First-principles data

Calculations on a surface Zn atom (bonded to O and 2 F, and to O of the adsorbate; 0.9 Å below the adsorbate-free surface's top heavy atom; one of 2 alike) beside reacted acetylacetone (enol) (split into C5H7O2 (on Zn) and H (on O)) on fluorinated wurtzite ZnO(10-10) with 11.9 F per nm² (at a coverage of 0.75/nm²) with HSE06 ΔSCF on r2SCAN+rVV10 geometries (remark: its lab check passed, but had no case like this; the surface is metastable, as it has a lower form; other products may be lower) yield a zinc 2p3/2 core-electron binding energy shift (ΔCEBE) from the same level in the substrate of -0.06 eV.
With r2SCAN ΔSCF on r2SCAN+rVV10 geometries, we obtain for a Zn atom (bonded to 2 C, and to O and Hf of the surface) of intact adsorbed ZnMe2 on hydroxylated monoclinic HfO2 (-111) facet with 2.3 terminal OH and 2.3 μ-OH groups per nm² (at a coverage of 0.76/nm²) (remark: not checked against measurements) a core-level Zn 2p3/2 binding-energy shift (relative to Zn bonded to 2 C in gaseous ZnMe2) of -1.90 eV, an initial-state part of the Zn 2p3/2 shift (relative to Zn bonded to 2 C in gaseous ZnMe2) of -0.46 eV and a final-state (screening) part of the Zn 2p3/2 shift (relative to Zn bonded to 2 C in gaseous ZnMe2) of -1.44 eV.
Calculations on a Zn atom (bonded to 5 O and Sn of the surface) of the adsorbed product of the step O-H* + O-ZnEt* → (O)2Zn* + C2H6 (earlier: ZnEt2 binds at O-H and loses Et as C2H6) on hydroxylated rutile SnO2(110) with 4.7 terminal and 4.7 bridging OH per nm² (at a coverage of 0.78/nm²) with HSE06 ΔSCF on r2SCAN+rVV10 geometries (remark: not checked against measurements; the product may have lower forms) yield a Zn 2p3/2 BE shift referenced to Zn bonded to 2 C in the free diethylzinc molecule of -0.35 eV.
Calculations on a Zn atom (in C2H5Zn; bonded to C, and to 3 N of the surface) of the adsorbed product of the step N-H* + ZnEt2 → N-ZnEt* + C2H6 on TiN(111) with NH adsorbed at 100% of the lattice positions that the next N atoms would occupy (at a coverage of 1.08/nm²) with RPBE ΔSCF on r2SCAN+rVV10 geometries (remark: not checked against measurements; an idealized termination; the product may have lower forms; the hole is probably overscreened in this small cell) yield a work-function-corrected Zn 2p3/2 core-level shift relative to Zn bonded to 2 C in gaseous ZnEt2 (adsorbate-free surface Φ added) of -4.19 eV.